Simulation summary

phonons alone in r2SCAN, at 300 K run on Y4InS3 (#221) finished: r2SCAN electron mean free path at 300 K = 14.7 nm
phonons alone in r2SCAN, at 300 K run on YTe2Se (#63) finished: r2SCAN electron mean free path at 300 K = 10.3 nm
phonons alone in r2SCAN, at 300 K run on Cu2InSeS2 (#9) finished: r2SCAN electron mean free path at 300 K = 7.9 nm
phonons alone in r2SCAN, at 300 K run on platinum digermanide (#58) finished: r2SCAN electron mean free path at 300 K = 6.8 nm
phonons alone in r2SCAN, at 300 K run on Li2RhAs (#216) finished: r2SCAN electron mean free path at 300 K = 2.3 nm
phonons alone in r2SCAN, at 300 K run on ScHfOsIr (F-43m) finished: r2SCAN electron mean free path at 300 K = 62.5 nm
phonons alone in r2SCAN, at 300 K run on Li4Mg2GaAl (#115) finished: r2SCAN electron mean free path at 300 K = 14.7 nm
phonons alone in r2SCAN, at 300 K run on Lu2SnN (#194) finished: r2SCAN electron mean free path at 300 K = 10.3 nm
phonons alone in r2SCAN, at 300 K run on DyGaSb2 (#20) finished: r2SCAN electron mean free path at 300 K = 12.1 nm
phonons alone in r2SCAN, at 300 K run on Sc4B4CO (#160) finished: r2SCAN electron mean free path at 300 K = 7.7 nm
phonons alone in r2SCAN, at 300 K run on Cu2PdTe3 (#194) finished: r2SCAN electron mean free path at 300 K = 3.6 nm
phonons alone in r2SCAN, at 300 K run on CsTi6Ge6Te6 (Fmmm) finished: r2SCAN electron mean free path at 300 K = 12.2 nm
phonons alone in r2SCAN, at 300 K run on Li4Pt (I4/m) finished: r2SCAN electron mean free path at 300 K = 13.2 nm
phonons alone in r2SCAN, at 300 K run on Sc2Au3Al5 (#36) finished: r2SCAN electron mean free path at 300 K = 9.8 nm
phonons alone in r2SCAN, at 300 K run on CaF2-type platinum dialuminide finished: r2SCAN electron mean free path at 300 K = 13.2 nm
phonons alone in r2SCAN, at 300 K run on Hf3BeB4C (#187) finished: r2SCAN electron mean free path at 300 K = 37.3 nm
phonons alone in r2SCAN, at 300 K run on antiperovskite Sc3InN (#221) finished: r2SCAN electron mean free path at 300 K = 9.8 nm
phonons alone in r2SCAN, at 300 K run on ZrN (P63/mmc) finished: r2SCAN electron mean free path at 300 K = 8.5 nm
phonons alone in r2SCAN, at 300 K run on Rh6Sn5Bi (P31m) finished: r2SCAN electron mean free path at 300 K = 9.3 nm
phonons alone in r2SCAN, at 300 K run on La2Ni2I (#5) finished: r2SCAN electron mean free path at 300 K = 2.4 nm
phonons alone in r2SCAN, at 300 K run on TiOs3B8 (#194) finished: r2SCAN electron mean free path at 300 K = 13.1 nm
phonons alone in r2SCAN, at 300 K run on NiIrBe3 (#107) finished: r2SCAN electron mean free path at 300 K = 9.9 nm
phonons alone in r2SCAN, at 300 K run on HfTi4B4C3 (P-3m1) finished: r2SCAN electron mean free path at 300 K = 29.0 nm
phonons alone in r2SCAN, at 300 K run on Sc8ZrN6 (#148) finished: r2SCAN electron mean free path at 300 K = 8.7 nm